Simulation summary

* Al$_2$Os$_4$TaW (P4/mmm): DFT (r2SCAN) E$_f$ -0.4 eV atom⁻¹
* Zr3PtB3 (Cmcm): DFT (r2SCAN) ρ 8.79 g/cc, ΔE vs. competing phases 212 meV atom⁻¹, energy of cohesion 6.72 eV atom⁻¹, N(E$_F$) 0.49 per eV per atom